| compound | symmetry | system | method | theoretical band gap [eV] |
|---|---|---|---|---|
| Al5Mg | P-6m2 | - | HSE | 0.00 |
| Al4GaInP2As4 | Cm | +1% equibiaxial strain in (100) | HSE | 2.13 |